BaCoNb2O8 (space group P-1) / r2SCAN+U / average vibrational frequency of the barium atoms 79 1/cm / average vibrational frequency of the cobalt atoms 349 1/cm / average vibrational frequency of the niobium atoms 256 1/cm / average vibrational frequency of the oxygen atoms 437 1/cm
orthorhombic Na₃Ca₂BiO₆ (sodium calcium bismuth oxide) (space group Fddd) / r2SCAN / average vibrational frequency of the sodium atoms 194 1/cm / average vibrational frequency of the calcium atoms 241 1/cm / average vibrational frequency of the bismuth atoms 154 1/cm / average vibrational frequency of the oxygen atoms 374 1/cm